Crystal & System & Theory & Remark & Energy relative to AbC AcB stacking [meV per unit cell] & Interlayer spacing between the facing atomic planes [Å] & Electrostatic potential step (vacuum above minus below) [mV] \\
\hline
monolayer HfSSe on monolayer HfS2, S-Hf-Se from the bottom, in AbC CbA stacking & anion positions in capital letters, lowest plane first, strained to remove the lattice mismatch & r²SCAN+rVV10 & not checked against measurements & 61.89 & 3.593 & -37.1 \\